With r2SCAN, we obtain for Sc<sub>2</sub>Hf<sub>4</sub>Ga<sub>3</sub>N<sub>3</sub> (space group C2/c) an average Bader charge of Sc of 1.57 e, an average Bader charge of Hf of 1.60 e, an average Bader charge of Ga of -1.17 e and an average Bader charge of N of -2.00 e.

Calculations on BaAgPuTe<sub>3</sub> (space group Cmcm) with r²SCAN+rVV10 yield an average Bader charge of Ag of 0.00 e, an average Bader charge of Ba of 1.42 e, an average Bader charge of Pu of 1.59 e and an average Bader charge of Te of -1.00 e.

With r²SCAN+rVV10, we obtain for C<sub>26</sub>H<sub>36</sub>N<sub>2</sub>O<sub>6</sub>P<sub>2</sub> (space group P-1) an average Bader charge of C of 0.10 e, an average Bader charge of H of 0.04 e, an average Bader charge of P of 3.79 e, an average Bader charge of O of -1.43 e and an average Bader charge of N of -1.60 e.

Calculations on Ba<sub>2</sub>MnNbO<sub>6</sub> (space group C2/c) with r²SCAN+U yield an average Bader charge of Ba of 1.59 e, an average Bader charge of Mn of 1.84 e, an average Bader charge of Nb of 2.79 e and an average Bader charge of O of -1.30 e.

With r²SCAN+rVV10, we obtain for C<sub>26</sub>H<sub>18</sub>Br<sub>4</sub>CuN<sub>4</sub>O<sub>2</sub> (space group P-1) an average Bader charge of N of -1.29 e, an average Bader charge of H of 0.16 e, an average Bader charge of Cu of 0.95 e, an average Bader charge of C of 0.19 e, an average Bader charge of O of -1.15 e and an average Bader charge of Br of -0.33 e.

With r²SCAN+rVV10, we obtain for Tl<sub>2</sub>BiScTe<sub>4</sub> (space group P2/m) an average Bader charge of Tl of 0.47 e, an average Bader charge of Bi of 0.84 e, an average Bader charge of Sc of 1.70 e and an average Bader charge of Te of -0.87 e.

With r2SCAN, we obtain for CsLiMnS<sub>2</sub> (space group I-4m2) an average Bader charge of Cs of 0.81 e, an average Bader charge of Li of 0.87 e, an average Bader charge of Mn of 1.12 e and an average Bader charge of S of -1.40 e.

With r2SCAN, we obtain for Pt<sub>8</sub>In<sub>2</sub>P (space group P4/mmm) an average Bader charge of Pt of -0.33 e, an average Bader charge of In of 1.16 e and an average Bader charge of P of 0.32 e.

Calculations on Ti<sub>2</sub>W (space group I4/mmm) with r2SCAN yield an average Bader charge of Ti of 0.93 e and an average Bader charge of W of -1.87 e.

With r²SCAN+rVV10, we obtain for ReO2Cl3 (space group Pnnm) an average Bader charge of Re of 2.63 e, an average Bader charge of O of -0.67 e and an average Bader charge of Cl of -0.43 e.

Calculations on CaB<sub>2</sub>Se<sub>6</sub> (space group Cmce) with r²SCAN+rVV10 yield an average Bader charge of Ca of 1.55 e, an average Bader charge of B of 0.88 e and an average Bader charge of Se of -0.55 e.

Calculations on ScZrIn2 (space group Pmmm) with r2SCAN yield an average Bader charge of Sc of 1.26 e, an average Bader charge of Zr of 0.84 e and an average Bader charge of In of -1.05 e.

Calculations on Cs<sub>2</sub>LiNbTe<sub>4</sub> (space group Fddd) with r²SCAN+rVV10 yield an average Bader charge of Cs of 0.80 e, an average Bader charge of Li of 0.87 e, an average Bader charge of Nb of 1.34 e and an average Bader charge of Te of -0.95 e.

With r2SCAN, we obtain for MgCd2F6 (space group P42/mnm) an average Bader charge of Mg of 1.80 e, an average Bader charge of Cd of 1.52 e and an average Bader charge of F of -0.81 e.

With r2SCAN, we obtain for FeRh2Pt6 (space group P42/mnm) an average Bader charge of Fe of 1.00 e, an average Bader charge of Rh of 0.14 e and an average Bader charge of Pt of -0.22 e.

With r2SCAN, we obtain for CaGaSi (space group P6<sub>3</sub>/mmc) an average Bader charge of Ca of 1.37 e, an average Bader charge of Ga of -0.48 e and an average Bader charge of Si of -0.89 e.

Calculations on Mg<sub>2</sub>Si<sub>2</sub>As<sub>3</sub>P (space group C2) with r2SCAN yield an average Bader charge of Mg of 1.60 e, an average Bader charge of Si of 1.59 e, an average Bader charge of As of -1.51 e and an average Bader charge of P of -1.86 e.

Calculations on AgNb<sub>2</sub>F<sub>11</sub> (space group Ibam) with r2SCAN yield an average Bader charge of Ag of 0.91 e, an average Bader charge of Nb of 3.15 e and an average Bader charge of F of -0.66 e.

Calculations on Li<sub>2</sub>Cu<sub>2</sub>(SO<sub>4</sub>)<sub>3</sub> (space group C2/c) with r²SCAN+U yield an average Bader charge of Li of 0.92 e, an average Bader charge of Cu of 1.40 e, an average Bader charge of S of 4.10 e and an average Bader charge of O of -1.41 e.

Calculations on Ba<sub>4</sub>Zn<sub>6</sub>F<sub>19</sub> (space group I23) with r2SCAN yield an average Bader charge of Ba of 1.74 e, an average Bader charge of Zn of 1.44 e and an average Bader charge of F of -0.82 e.

Calculations on Ba<sub>3</sub>B<sub>6</sub>O<sub>11</sub>(OH)<sub>2</sub> (space group Pc) with r2SCAN yield an average Bader charge of Ba of 1.67 e, an average Bader charge of H of 0.61 e, an average Bader charge of B of 2.43 e and an average Bader charge of O of -1.60 e.

Calculations on Fe3(SO4)2(OH)5·2H2O (space group P1) with r²SCAN+U+rVV10 yield an average Bader charge of Fe of 2.01 e, an average Bader charge of H of 0.64 e, an average Bader charge of S of 4.09 e and an average Bader charge of O of -1.33 e.

Calculations on BaNiRhZn (space group R3m) with r2SCAN yield an average Bader charge of Ba of 1.20 e, an average Bader charge of Ni of -0.32 e, an average Bader charge of Rh of -0.90 e and an average Bader charge of Zn of 0.03 e.

Calculations on MoC<sub>3</sub>OS<sub>2</sub>Cl<sub>7</sub> (space group Pc) with r²SCAN+U+rVV10 yield an average Bader charge of Mo of 2.24 e, an average Bader charge of C of 0.05 e, an average Bader charge of O of -0.74 e, an average Bader charge of S of 0.42 e and an average Bader charge of Cl of -0.36 e.